Simulation summary

Crystal; Case; Functional; Remark; log10 of the pre-exponential factor for the reaction from the adsorbed state in s⁻¹ at 250 °C; log10 of the first-order rate constant for reaction of the adsorbed species, in s⁻¹, at 250 °C
OH-terminated amorphous SiO2 (4.1 OH nm⁻²); "reaction O-[C5H13O2Si]* + Ru(EtCp)(dmpd) → O-Ru(EtCp)* + [C5H13O2Si]dmpd (Ru(EtCp)(dmpd) = (2,4-dimethylpentadienyl)(ethylcyclopentadienyl)ruthenium) at a full inhibitor layer of trimethoxy(propyl)silane (bound by Si(nPr)(OMe)3 + H* → SiC5H13O2* + CH4O; 2.8 per nm²), less one molecule per cell,, 1.45 nm² cell, gas at 10 Pa"; transition-state theory on r2SCAN+rVV10; "not checked against measurements; a higher saddle may lie on the way; from a constrained structure, not a true saddle; one patch of a glass that a learned potential made; the slab has a lower form; with estimated vibrations"; 12.6; -15.6